{"compound": "rhombohedral Sb2Te3", "system": "H_Te, 6c site, 3 Sb neighbors, mean distance 3.00 Å, chemical potentials giving the lowest formation energy: Δμ(H) = -0.71 eV, Δμ(Te) = -0.22 eV (elemental references)", "method": "r2SCAN+rVV10 with HSE06 band edges", "remark": "an unsure finite-size correction; a lower state may be missing; not checked against measurements", "formation energy with Fermi level at valence band top (charge +1) [eV]": 1.93, "formation energy with Fermi level in mid gap [eV]": 2.15}
{"compound": "bixbyite In2O3", "space_group": "Ia-3", "system": "H on O's site, in the growth that favours it most, with chemical potentials relative to the elements of -0.71 eV for H and -3.07 eV for O", "method": "r2SCAN with HSE06 band edges", "remark": "not checked against measurements", "formation energy with Fermi level at valence band top (charge +1) [eV]": -1.46, "formation energy with Fermi level in mid gap [eV]": -0.15}
{"compound": "beta-Si3N4", "system": "Ta_i, under the most favourable growth conditions for the dopant, Δμ_Ta = -0.8 eV relative to the elemental phase", "method": "r2SCAN with HSE06 band edges", "remark": "a lower state may be missing; the defect may not keep this charge in a larger cell; an unsure finite-size correction; not checked against measurements", "formation energy with Fermi level at valence band top (charge +5) [eV]": 1.02}
{"compound": "c-Si", "system": "P_i, under the most favourable growth conditions for the dopant, Δμ_P = -0.36 eV relative to the elemental phase", "method": "r2SCAN with HSE06 band edges", "remark": "a lower state may be missing; not checked against measurements", "formation energy with Fermi level at valence band top (charge +1) [eV]": 3.10, "formation energy with Fermi level at valence band top (charge 0) [eV]": 3.80, "formation energy with Fermi level at valence band top (charge -1) [eV]": 4.57, "formation energy with Fermi level in mid gap [eV]": 3.67}
{"compound": "cubic MgO (magnesium oxide)", "space_group": "Fm-3m", "system": "Sn_Mg, at the chemical-potential limit giving the lowest formation energy, Δμ(Sn) = 0 eV, Δμ(Mg) = -3.1 eV (elemental references)", "method": "r2SCAN with HSE06 band edges", "remark": "an unsure finite-size correction; not checked against measurements", "formation energy with Fermi level at valence band top (charge +2) [eV]": -4.91, "formation energy with Fermi level in mid gap [eV]": 1.62}
{"compound": "cubic AlAs", "system": "Au_i, under the most favourable growth conditions for the dopant, Δμ_Au = 0 eV relative to the elemental phase", "method": "r2SCAN with HSE06 band edges", "remark": "a lower state may be missing; not checked against measurements", "formation energy with Fermi level at valence band top (charge +1) [eV]": 1.12, "formation energy with Fermi level at valence band top (charge -1) [eV]": 4.33}
{"compound": "monoclinic ZrO2", "space_group": "P21/c", "system": "Ru on Zr's site, in the growth that favours it most, with chemical potentials relative to the elements of 0 eV for Ru and -7.65 eV for Zr", "method": "r2SCAN with HSE06 band edges", "remark": "an unsure finite-size correction; not checked against measurements", "formation energy with Fermi level at valence band top (charge -4) [eV]": 17.73}
{"compound": "wurtzite CdSe", "space_group": "P63mc", "system": "interstitial Mo, in the growth that favours it most, with chemical potentials relative to the elements of 0 eV for Mo", "method": "r2SCAN+rVV10 with HSE06 band edges", "remark": "a lower state may be missing; not checked against measurements", "formation energy with Fermi level at valence band top (charge +2) [eV]": 1.14, "formation energy with Fermi level at valence band top (charge +1) [eV]": 2.53}
{"compound": "monoclinic ordered Sc0.125Al0.875N", "space_group": "Cm", "system": "Re_Sc, ordered phase of the alloy, optimal growth conditions for incorporation, chemical potentials of 0 eV (Re) and -3.33 eV (Sc) relative to their elemental references", "method": "r2SCAN with HSE06 band edges", "remark": "the host itself is unstable; the chemical potentials are unsure; an unsure finite-size correction; not checked against measurements", "formation energy with Fermi level at valence band top (charge +4) [eV]": -4.14, "formation energy with Fermi level at valence band top (charge +3) [eV]": -3.66, "formation energy with Fermi level at valence band top (charge -3) [eV]": 18.54, "formation energy with Fermi level at valence band top (charge -4) [eV]": 24.37}
{"compound": "4H-SiC", "system": "Nb_Si, 2a site, 4-fold coordinated by C, average neighbour distance 1.88 Å, at the chemical potentials giving the lowest formation energy, μ_Nb = -1.28 eV and μ_Si = -0.59 eV referenced to the elements", "method": "r2SCAN with HSE06 band edges", "remark": "not checked against measurements", "formation energy with Fermi level at valence band top (charge +1) [eV]": 1.70, "formation energy with Fermi level at valence band top (charge 0) [eV]": 3.96, "formation energy with Fermi level at valence band top (charge -1) [eV]": 6.85, "formation energy with Fermi level in mid gap [eV]": 3.27}
{"compound": "tetragonal PbTiO3", "space_group": "P4mm", "system": "interstitial Co, in the growth that favours it most, with chemical potentials relative to the elements of 0 eV for Co", "method": "r2SCAN with HSE06 band edges + a hydrogenic model with r2SCAN's band mass", "remark": "a lower state may be missing; not checked against measurements", "formation energy with Fermi level at valence band top (charge 0) [eV]": 2.73}
{"compound": "cubic InAs", "space_group": "F-43m", "system": "S_As, at the chemical-potential limit giving the lowest formation energy, Δμ(S) = -1.41 eV, Δμ(As) = -0.72 eV (elemental references)", "method": "r2SCAN+rVV10 with HSE06 band edges", "remark": "not checked against measurements", "formation energy with Fermi level at valence band top (charge +1) [eV]": -0.40, "formation energy with Fermi level in mid gap [eV]": -0.19}
{"compound": "anatase TiO2", "system": "Mn_Ti, μi = μi(pure element) for every species", "method": "HSE06 hybrid DFT", "remark": "a hybrid suits this metal reservoir poorly; not checked against measurements", "formation energy with Fermi level at valence band top (charge -1) [eV]": 6.94}
{"compound": "wurtzite CdS", "system": "As_S, at the chemical-potential limit giving the lowest formation energy, Δμ(As) = -0.1 eV, Δμ(S) = -1.38 eV (elemental references)", "method": "r2SCAN+rVV10 with HSE06 band edges", "remark": "the defect may not keep this charge in a larger cell; an unsure finite-size correction; not checked against measurements", "formation energy with Fermi level at valence band top (charge +4) [eV]": 0.62}
{"compound": "rhombohedral BaTiO3", "space_group": "R3m", "system": "Al_Ba, at the chemical-potential limit giving the lowest formation energy, Δμ(Al) = -1.62 eV, Δμ(Ba) = -2.32 eV (elemental references)", "method": "r2SCAN with HSE06 band edges", "remark": "not checked against measurements", "formation energy with Fermi level at valence band top (charge +1) [eV]": -0.63, "formation energy with Fermi level in mid gap [eV]": 1.35}
{"compound": "beta-Ga2O3", "space_group": "C2/m", "system": "Cr_i, under the most favourable growth conditions for the dopant, Δμ_Cr = -1.09 eV relative to the elemental phase", "method": "r2SCAN with HSE06 band edges", "remark": "a lower state may be missing; an unsure finite-size correction; not checked against measurements", "formation energy with Fermi level at valence band top (charge +6) [eV]": -6.41, "formation energy with Fermi level at valence band top (charge +5) [eV]": -6.48, "formation energy with Fermi level at valence band top (charge +4) [eV]": -7.13, "formation energy with Fermi level at valence band top (charge +3) [eV]": -5.92, "formation energy with Fermi level in mid gap [eV]": 0.37}